Simulation summary

Calculations on a pair made of an In-on-Sn substitution and an Al-on-Sn substitution (InSn–AlSn) in rutile tin dioxide (P4$_{2}$/mnm) (charge -1, spin 1/2, about Cs symmetry, nucleus: Sn with 6 O at 2.01 to 2.18 Å, 2.18 Å from the atom with the most spin) with PBEsol on HSE06 geometries (remark: the isotropic part lacks core polarization) yield an isotropic ¹¹⁹Sn hyperfine coupling a of 162 MHz and an axial ¹¹⁹Sn hyperfine coupling b (A∥ = a + 2b) of 5.15 MHz.